crystal, symmetry, method, result
CaPt2AlSn, P4/nmm, r2SCAN, DOS(EF) (with SOC) 0.53 per eV per atom
Ir3 Y3 Zn1, "Cmcm, #63", r2SCAN, DOS(EF) (with SOC) 0.57 per eV per atom; spin-orbit-corrected cohesive energy E_coh 5.52 eV atom⁻¹
Ge2 Rh1 Ru1 Yb1, "I-4m2, #119", r2SCAN, DOS(EF) (with SOC) 1.32 per eV per atom
Cu2 Na2 Pu1 Se4, "C2/m, #12", r2SCAN, DOS(EF) (with SOC) 0.44 per eV per atom
Ca2 Pt4 Si3 Zn1, "P-4m2, #115", r2SCAN, DOS(EF) (with SOC) 0.49 per eV per atom; spin-orbit-corrected cohesive energy E_coh 4.98 eV atom⁻¹
Bi3 Pd8 Te1, "Cm, #8", r2SCAN, DOS(EF) (with SOC) 0.52 per eV per atom
Bi6 In12 Mg1, "R-3m, #166", r2SCAN+rVV10, DOS(EF) (with SOC) 0.54 per eV per atom
Hf1 N1 Ti1 Zr2, "P4/mmm, #123", r2SCAN, DOS(EF) (with SOC) 0.56 per eV per atom; spin-orbit-corrected cohesive energy E_coh 6.11 eV atom⁻¹